Computed values

compound & symmetry & theory & modulus of rigidity [GPa] & Young modulus [GPa] & Poisson ratio (ν) & theoretical density [g/cm^3] & K [GPa] & A^U \\
\hline
SrIrO$_{4}$ & No. 15 & r²SCAN & 29.5 & 78.2 & 0.32 & 6.33 & 67.9 & 1.5 \\
Mn2PdPt & I4/mmm & r²SCAN & 83.2 & 213 & 0.28 & 11.6 & 161 & 0.64 \\
TiGa$_{3}$ & No. 139 & r²SCAN & 78.4 & 191 & 0.22 & 6.95 & 112 & 0.04 \\
CuIn3As2Te2 & P-4m2 & r2SCAN+rVV10 & 24.7 & 64.6 & 0.31 & 5.82 & 55.8 & 0.73 \\
HfNiPdIn & No. 216 & r²SCAN & 46.8 & 128 & 0.37 & 11.6 & 160 & 1.4 \\
Pt$_{8}$Si$_{2}$B & No. 12 & r²SCAN & 49.7 & 139 & 0.40 & 16.2 & 227 & 8.6 \\
MnTa2Te4 & C2/m & r²SCAN & 30.4 & 78.7 & 0.29 & 8.85 & 62.5 & 1.2 \\
GeI$_{2}$ & No. 166 & r2SCAN+rVV10 & 9.9 & 25.0 & 0.27 & 5.06 & 17.1 & 1.2 \\
Hf$_{2}$Ni$_{4}$AlSi$_{3}$ & No. 115 & r²SCAN & 64.2 & 172 & 0.34 & 8.60 & 184 & 2.0 \\
Ca$_{5}$Cr$_{3}$O$_{13}$ & No. 1 & r2SCAN+U & 30.7 & 80.6 & 0.31 & 3.31 & 68.8 & 0.33 \\
Ba$_{2}$Mg(BO$_{3}$)$_{2}$ & No. 166 & r²SCAN & 27.6 & 75.7 & 0.37 & 5.05 & 88.6 & 11 \\
Ag3Sc3TiS8 & R-3m & r²SCAN & 13.2 & 37.2 & 0.41 & 4.17 & 67.0 & 39 \\
La$_{2}$Mg$_{2}$In$_{3}$ & No. 63 & r²SCAN & 37.9 & 91.3 & 0.21 & 5.66 & 51.7 & 0.22 \\
Mg4Pt5Sn6 & R3m & r²SCAN & 35.2 & 94.9 & 0.35 & 9.35 & 103 & 0.01 \\
HfMnRu$_{2}$ & No. 123 & r²SCAN & 108 & 274 & 0.27 & 11.9 & 201 & 0.08 \\
C14H13CoNO7 & P-1 & r2SCAN+rVV10 & 6.4 & 17.4 & 0.35 & 1.88 & 17.3 & 13 \\